{"compound": "intermetallic ZrNi₄Sn", "space_group": "F4̄3m, No. 216", "system": "lattice parameters set to ZrNi₄Zn values", "method": "PBEsol+DMFT", "largest screened d-shell local moment in the paramagnetic phase [μ_B]": 0.094, "largest instantaneous d-shell moment m_inst [μ_B]": 1.012, "quasiparticle mass renormalisation": 1.373}
{"compound": "intermetallic TaNb₂Au₆", "space_group": "R3̄m, No. 166", "system": "under 4 GPa", "method": "PBEsol+DMFT", "largest screened d-shell local moment in the paramagnetic phase [μ_B]": 0.108, "largest instantaneous d-shell moment m_inst [μ_B]": 1.763, "quasiparticle mass renormalisation": 1.079}
{"compound": "InGeCrF₆", "space_group": "P3, No. 143", "system": "+1.5% strain applied along the [112̄0] axis", "method": "PBEsol+DMFT", "largest screened d-shell local moment in the paramagnetic phase [μ_B]": 2.960, "largest instantaneous d-shell moment m_inst [μ_B]": 3.041}
{"compound": "zirconium titanium silicide ZrTiSi", "space_group": "P6̄2m, No. 189", "method": "PBEsol+DMFT", "largest screened d-shell local moment in the paramagnetic phase [μ_B]": 0.126, "largest instantaneous d-shell moment m_inst [μ_B]": 1.630, "quasiparticle mass renormalisation": 1.104}
{"compound": "Fe2GaB2", "space_group": "Cmmm", "method": "PBEsol+DMFT", "largest screened d-shell local moment in the paramagnetic phase [μ_B]": 0.733, "largest instantaneous d-shell moment m_inst [μ_B]": 1.818, "quasiparticle mass renormalisation": 2.171}
{"compound": "TaVTi4Ga2", "space_group": "I4/mmm", "method": "PBEsol+DMFT", "largest screened d-shell local moment in the paramagnetic phase [μ_B]": 1.302, "largest instantaneous d-shell moment m_inst [μ_B]": 2.215, "quasiparticle mass renormalisation": 1.673}
{"compound": "intermetallic HfV₅", "space_group": "Cmmm, No. 65", "method": "PBEsol+DMFT", "largest screened d-shell local moment in the paramagnetic phase [μ_B]": 0.735, "largest instantaneous d-shell moment m_inst [μ_B]": 2.022, "quasiparticle mass renormalisation": 1.424}
{"compound": "CuNiP", "space_group": "P4/nmm", "method": "PBEsol+DMFT", "largest screened d-shell local moment in the paramagnetic phase [μ_B]": 0.064, "largest instantaneous d-shell moment m_inst [μ_B]": 0.986, "quasiparticle mass renormalisation": 1.159}
{"compound": "TaMoRu3Pt3", "space_group": "P-6m2", "method": "PBEsol+DMFT", "largest screened d-shell local moment in the paramagnetic phase [μ_B]": 0.069, "largest instantaneous d-shell moment m_inst [μ_B]": 1.788, "quasiparticle mass renormalisation": 1.121}
{"compound": "Ta₂Ti₂CN₃", "space_group": "Pm, No. 6", "system": "lattice parameters set to Ta₂W₂CN₃ values", "method": "PBEsol+DMFT", "largest screened d-shell local moment in the paramagnetic phase [μ_B]": 0.198, "largest instantaneous d-shell moment m_inst [μ_B]": 1.455, "quasiparticle mass renormalisation": 1.164}
{"compound": "intermetallic MgNi₂In", "space_group": "P6₃/mmc, No. 194", "method": "PBEsol+DMFT", "largest screened d-shell local moment in the paramagnetic phase [μ_B]": 0.088, "largest instantaneous d-shell moment m_inst [μ_B]": 0.934, "quasiparticle mass renormalisation": 1.337}
{"compound": "zirconium manganese oxide Zr₃MnO", "space_group": "Pm3̄m, No. 221", "method": "PBEsol+DMFT", "largest screened d-shell local moment in the paramagnetic phase [μ_B]": 3.591, "largest instantaneous d-shell moment m_inst [μ_B]": 3.744}
{"compound": "molybdenum oxide Mo₂O₃", "space_group": "R3̄c, No. 167", "method": "PBEsol+DMFT", "largest screened d-shell local moment in the paramagnetic phase [μ_B]": 0.000, "largest instantaneous d-shell moment m_inst [μ_B]": 1.626, "quasiparticle mass renormalisation": 1.140}
{"compound": "NbF₂Cl₂", "space_group": "P2/c, No. 13", "system": "under 4.5 GPa", "method": "PBEsol+DMFT", "largest screened d-shell local moment in the paramagnetic phase [μ_B]": 0.919, "largest instantaneous d-shell moment m_inst [μ_B]": 1.500}
{"compound": "TiMnSn2O8", "space_group": "Immm", "method": "PBEsol+DMFT", "largest screened d-shell local moment in the paramagnetic phase [μ_B]": 3.008, "largest instantaneous d-shell moment m_inst [μ_B]": 3.200}
{"compound": "zinc titanium tin oxide Zn₂TiSnO₆", "space_group": "R3, No. 146", "method": "PBEsol+DMFT", "largest screened d-shell local moment in the paramagnetic phase [μ_B]": 0.027, "largest instantaneous d-shell moment m_inst [μ_B]": 1.160}
{"compound": "half-Heusler TiPtGe", "space_group": "F4̄3m, No. 216", "system": "-0.75% strain applied along the [110] axis", "method": "PBEsol+DMFT", "largest screened d-shell local moment in the paramagnetic phase [μ_B]": 0.000, "largest instantaneous d-shell moment m_inst [μ_B]": 1.573}
{"compound": "Zr₂Hf₂CoIrSi₄", "space_group": "C222, No. 21", "method": "PBEsol+DMFT", "largest screened d-shell local moment in the paramagnetic phase [μ_B]": 0.532, "largest instantaneous d-shell moment m_inst [μ_B]": 1.494, "quasiparticle mass renormalisation": 1.289}
{"compound": "VInAsF₆", "space_group": "P3, No. 143", "system": "lattice parameters set to VInSbF₆ values", "method": "PBEsol+DMFT", "largest screened d-shell local moment in the paramagnetic phase [μ_B]": 2.973, "largest instantaneous d-shell moment m_inst [μ_B]": 3.005}
{"compound": "intermetallic YMn₂Zn", "space_group": "R3m, No. 160", "method": "PBEsol+DMFT", "largest screened d-shell local moment in the paramagnetic phase [μ_B]": 0.493, "largest instantaneous d-shell moment m_inst [μ_B]": 2.117, "quasiparticle mass renormalisation": 1.434}
{"compound": "calcium vanadium oxide Ca₂VO₃", "space_group": "Immm, No. 71", "system": "+1.6% strain applied along the [010] axis", "method": "PBEsol+DMFT", "largest screened d-shell local moment in the paramagnetic phase [μ_B]": 2.931, "largest instantaneous d-shell moment m_inst [μ_B]": 3.001}
{"compound": "full-Heusler MnFe₂Si", "system": "-1.5% strain applied along the [001] axis", "method": "PBEsol+DMFT", "largest screened d-shell local moment in the paramagnetic phase [μ_B]": 2.655, "largest instantaneous d-shell moment m_inst [μ_B]": 3.003}
{"compound": "intermetallic ZrZnNi₄", "space_group": "F4̄3m, No. 216", "system": "under 2.5 GPa", "method": "PBEsol+DMFT", "largest screened d-shell local moment in the paramagnetic phase [μ_B]": 0.068, "largest instantaneous d-shell moment m_inst [μ_B]": 1.001, "quasiparticle mass renormalisation": 1.376}
{"compound": "intermetallic La₂Pd₃NiAl₂", "space_group": "P3m1, No. 156", "method": "PBEsol+DMFT", "largest screened d-shell local moment in the paramagnetic phase [μ_B]": 0.062, "largest instantaneous d-shell moment m_inst [μ_B]": 0.994, "quasiparticle mass renormalisation": 1.066}
{"compound": "L10 CoPt", "system": "+2% strain applied along the [001] axis", "method": "PBEsol+DMFT", "largest screened d-shell local moment in the paramagnetic phase [μ_B]": 1.453, "largest instantaneous d-shell moment m_inst [μ_B]": 1.868, "quasiparticle mass renormalisation": 3.446}
{"compound": "intermetallic ZrZnCoAl", "space_group": "F4̄3m, No. 216", "method": "PBEsol+DMFT", "largest screened d-shell local moment in the paramagnetic phase [μ_B]": 0.203, "largest instantaneous d-shell moment m_inst [μ_B]": 1.431}
{"compound": "intermetallic Mn₃Al", "space_group": "Fm3̄m, No. 225", "method": "PBEsol+DMFT", "remark": "not the ground state", "largest screened d-shell local moment in the paramagnetic phase [μ_B]": 2.881, "largest instantaneous d-shell moment m_inst [μ_B]": 3.238}
{"compound": "intermetallic LaCoIn₅", "space_group": "P4/mmm, No. 123", "method": "PBEsol+DMFT", "largest screened d-shell local moment in the paramagnetic phase [μ_B]": 0.158, "largest instantaneous d-shell moment m_inst [μ_B]": 1.414, "quasiparticle mass renormalisation": 1.203}
{"compound": "MgCdMn4Te6", "space_group": "P3m1", "method": "PBEsol+DMFT", "remark": "not the ground state", "largest screened d-shell local moment in the paramagnetic phase [μ_B]": 4.825, "largest instantaneous d-shell moment m_inst [μ_B]": 4.843}
{"compound": "potassium ruthenium selenide KRuSe₂", "space_group": "R3m, No. 160", "method": "PBEsol+DMFT", "largest screened d-shell local moment in the paramagnetic phase [μ_B]": 0.430, "largest instantaneous d-shell moment m_inst [μ_B]": 1.490, "quasiparticle mass renormalisation": 1.447}
{"compound": "TiSi₂C₃", "space_group": "Pmm2, No. 25", "system": "lattice parameters set to ZrSi₂C₃ values", "method": "PBEsol+DMFT", "largest screened d-shell local moment in the paramagnetic phase [μ_B]": 0.011, "largest instantaneous d-shell moment m_inst [μ_B]": 1.427}
{"compound": "Co3Pt6NiPd2", "space_group": "P-1", "method": "PBEsol+DMFT", "largest screened d-shell local moment in the paramagnetic phase [μ_B]": 1.789, "largest instantaneous d-shell moment m_inst [μ_B]": 1.954}